DFT results

Task: estimate the r²SCAN result for an In atom (bonded to 6 O; 3.83 Å from the defect) at an O vacancy (charge 0; the missing O was bonded to 2 In, 1 Ga and 1 Zn; nearest metals Ga at 1.6 Å, Zn at 1.7 Å, In at 2.5 Å, In at 3.2 Å and Ga at 3.8 Å) in low-density a-InGaZnO<sub>4</sub> (ρ = 5.24 g/cm³) (remark: not checked against measurements; a learned potential made the glass; with the core hole its sign may differ).
Answer: initial-state In 1s core-level binding energy shift relative to the In average in the defect-free film 0.06 eV and initial-state contribution to the In 1s binding energy shift, referenced to the same atom with no defect present 0.12 eV

Q: What does r²SCAN give for an In atom (bonded to 4 O; to 5 O without the defect; 2.72 Å from the defect) at interstitial H (charge -1; as H on metal; nearest metals In at 1.9 Å, In at 1.9 Å, In at 2.7 Å, In at 2.7 Å and In at 3.4 Å) in amorphous In2O3 (remark: not checked against measurements; a learned potential made the glass; usually not the lowest form at this charge; includes a lasting rearrangement of the glass; without the cell's charged background, about 0.2 eV higher per unit of positive charge; with the core hole its sign may differ)?
A: The initial-state In 1s core-level binding energy shift relative to the In average in the defect-free film is 0.30 eV and the initial-state contribution to the In 1s binding energy shift, referenced to the same atom with no defect present is 0.20 eV.

Q: What does r²SCAN give for an In atom (bonded to 5 O; 2.92 Å from the defect) at interstitial H (charge -1; as a hydroxyl; nearest metals In at 2.7 Å, In at 2.8 Å, In at 2.9 Å, In at 3.0 Å and Zn at 3.1 Å) in amorphous In-Ga-Zn-O (In:Ga:Zn = 3:1:1) (remark: not checked against measurements; a learned potential made the glass; metals trap two of the electrons, and in HSE06 such forms are almost never as stable as charge +1; includes a lasting rearrangement of the glass; without the cell's charged background, about 0.2 eV higher per unit of positive charge; with the core hole its sign may differ)?
A: The initial-state In 1s core-level binding energy shift relative to the In average in the defect-free film is 0.32 eV and the initial-state contribution to the In 1s binding energy shift, referenced to the same atom with no defect present is 0.19 eV.

Q: What does r²SCAN give for an In atom (bonded to 4 O and 1 H; to 5 O without the defect; 1.90 Å from the defect) at an O vacancy holding one H (charge +1; as H on metal; the missing O was bonded to 1 In and 2 Ga; nearest metals Zn at 2.0 Å, In at 2.3 Å, Ga at 2.7 Å, Ga at 3.1 Å and Ga at 3.4 Å) in amorphous In-Ga-Zn-O (In:Ga:Zn = 1:4:1) (remark: not checked against measurements; a learned potential made the glass; includes a lasting rearrangement of the glass; without the cell's charged background, about 0.2 eV higher per unit of positive charge; with the core hole its sign may differ)?
A: The initial-state In 1s core-level binding energy shift relative to the In average in the defect-free film is 0.26 eV and the initial-state contribution to the In 1s binding energy shift, referenced to the same atom with no defect present is 0.06 eV.